Computed values

compound & space group & system & theory & remark & result \\
\hline
wurtzite OZn & - & N interstitial (N$_{i}$), charge +1, spin 1, about Cs symmetry, nucleus: Zn with 4 O at 1.92 to 2.13 Å, 2.85 Å from the atom with the most spin & DD-PBE0 on HSE06 geometries & - & quadrupole coupling eQVzz/h of ⁶⁷Zn 42.5 MHz; net spin on the atom (in its Voronoi cell) 0.014 electrons \\
GaInO$_4$Zn & P2/m, no. 10 & O–Si defect pair (O$_{i}$–Si$_{Ga}$), Ga and Zn ordered in rows, charge 0, spin 1/2, about C1 symmetry, nucleus: Zn with 5 O at 2.00 to 2.28 Å, 2.36 Å from the atom with the most spin & HSE06 hybrid DFT & this charge is never the stable one & quadrupole coupling eQVzz/h of ⁶⁷Zn -9.75 MHz; field-gradient asymmetry η 0.29; net spin on the atom (in its Voronoi cell) 0.011 electrons; net s spin on the atom (in its PAW sphere) -0.002 electrons; net d spin on the atom (in its PAW sphere) 0.011 electrons \\